According to rev-vdW-DF2//r²SCAN+rVV10, the ligand transfer F* + SiH4 → H* + SiH3F, which hands H to a top Zn atom (originally bonded to 4 F and 1 O) on fluorinated wurtzite ZnO(10-10) with 11.9 F/nm² (A = 1.34 nm² per surface cell) (remark: r2SCAN+rVV10 missed its lab check on barriers; the surface is metastable, as it has a lower form) has an activation barrier relative to the adsorbed state of 0.66 eV, a ΔE_TS (relative to the separated reactants) of 0.43 eV, an E_TS − E_products(ads) of 0.76 eV and a max_(i<j) (E_j − E_i) along the reaction path, including desorption of 0.66 eV.